Simulation summary

[r2SCAN meta-GGA] LaAlSi (I-4m2): atomic volume = 23 Å3/atom
[HSE06 hybrid DFT] KTbTe4 (P4/nbm) (remark: 4f levels left out): computed band gap Eg = 0.7 eV
[r2SCAN meta-GGA] LaRh (Pm-3m): formation energy = -0.7 eV/atom; vs measured: LaRh (Cmcm): formation enthalpy -113 kJ/mol (298 K, high temperature calorimetry)
[DFT (PBE)] Cs5Au2Bi (C2/m): computed lowest direct bandgap = 0.46 eV
[r2SCAN meta-GGA] Zr4Tc4Si7 (I4/mmm): formation energy = -0.7 eV/atom
[DFT (PBE)] Sc2MgCo2 (P4/mbm): atomic volume = 17 Å3/atom
[HSE06 hybrid DFT] LuWN3 (Pmc21): computed band gap Eg = 2.0 eV
[r2SCAN meta-GGA] CrNiRh (Amm2): magnetic moment per atom = 0.0 μ_B/atom
[DFT (PBE)] Cr3Si-type Mo3Os: modulus of rigidity (G) = 121 GPa, elastic modulus (E) = 318 GPa
[r2SCAN meta-GGA] LiAlVO3 (C2/m): density = 4.23 g/cm3, formation energy with respect to competing phases = 57 meV/atom, energy of cohesion = 5.75 eV/atom
[r2SCAN meta-GGA] tantalum phosphide (I41md): modulus of rigidity (G) = 128 GPa, elastic modulus (E) = 320 GPa
[AFQMC on cohesion (with the RPA's size correction)] hexagonal lithium phosphide: AFQMC cohesive energy = 2.92 eV/atom, relative correlation contribution to the cohesive energy = 39 %